DFT results

- the third transition state in the aqueous cleavage of the Si-Ge bond of Si(GeH3)(OH)2-GeH3 (a cluster model of SiGe) by HF, 6 further explicit waters, etchant at 1 mol/L, associative path; at this point: H transfer: B3LYP-D4/C-PCM Si-Ge distance (bond to the leaving group) 4.099 Å, magnitude of the imaginary frequency 935 cm-1
- the third transition state in the aqueous cleavage of the Si-Ge bond of Si(OH)3-GeH3 (a cluster model of SiGe) by water (helped by NH3), 3 further explicit waters, etchant at 1 mol/L, associative path; at this point: Si-Ge breaks: B3LYP-D4/C-PCM Si-Ge distance (bond to the leaving group) 2.963 Å, magnitude of the imaginary frequency 145 cm-1